First-principles data

With GGA-PBEsol, we obtain for Cr2Tl in I4/mmm (-3% biaxial strain in the (001) plane) a near-Fermi-level density of states (DOS, window half-width ≈ 0.2 eV) of 0.947 states/eV per atom, a mean magnitude of the group velocity on the Fermi surface of 2.898 10⁵ m/s, an energy relative to the unstrained structure of 12.76 meV atom⁻¹ and an average of the two in-plane principal stresses (tension taken as positive) of -4.941 GPa.
With revPBE, we obtain for BaPb2Ti3O9 in #65 a formation energy per atom of -2.5 eV atom⁻¹.
With GGA-PBEsol, we obtain for ordered Hf0.5Zr0.5O2 in #4 a lattice parameter a of 5.113 Å, a unit cell dimension b of 5.194 Å, a lattice constant c of 5.279 Å, a density ρ of 8.018 g cm⁻³, a mean nearest-neighbor separation of 2.078 Å and a cell angle beta (conventional cell) of 99.58 °.
Calculations on AuMnS2 in #166 with GGA-PBEsol yield a V/N of 16 Å3/atom.
Calculations on a 2D sheet of MoSe2 (uniaxial ΔL/L_0 = -1.2% along the in-plane direction orthogonal to a shortest lattice vector) with PW91 yield an electron effective mass m* of 0.57 m0.
With GGA-PBEsol, we obtain for Sn2GeSeTe2 in #164 (-1.6% biaxial strain parallel to (0001)) a lattice parameter a of 4.186 Å, a lattice constant c of 10.76 Å, a density ρ of 6.553 g cm⁻³, a mean nearest-neighbor separation of 2.959 Å, a minimum first-shell distance around Ge of 2.949 Å and a largest Ge–ligand distance in the first coordination shell of 2.949 Å.
Calculations on ordered SnSe1.25S0.75 in #8 (ε_[100] = +0.5%, uniaxial) with PBE+D3 yield an electron effective mass m* of 0.35 m0.
With rVV10, we obtain for Ge2Sb2O5 in P-3m1 a formation energy per atom of -0.9 eV atom⁻¹.